Simulation summary

At the CHGNet 0.3.0 (machine-learned potential) level, Mn1 Nb2 O6 (P4$_{2}$/mnm) (uniaxially strained by +0.8% along [110]) shows a total energy per atom referenced to zero strain of 0.453 meV/atom and a uniaxial normal stress (compression negative) of 1.521 GPa. At the PET-OMat-S (machine-learned potential) level, C2 Cs2 Pt1 (P$\bar{3}$m1) (uniaxially strained by +1.5% along [0001]) shows a total energy per atom referenced to zero strain of 5.606 meV/atom and a uniaxial normal stress (compression negative) of 3.842 GPa.